When a Ga atom (bonded to 4 O; 3.94 Å from the defect) at interstitial H (charge -1; as H on metal; nearest metals Zn at 1.6 Å, Zn at 1.7 Å, Zn at 2.9 Å, Zn at 3.1 Å and In at 3.3 Å) in low-density a-InGaZnO4 (ρ = 5.53 g/cm³) is calculated with LAK on r2SCAN geometries (remark: such values missed their lab check; a learned potential made the glass; usually not the lowest form at this charge), the C_Q(⁷¹Ga) is 34.0 MHz.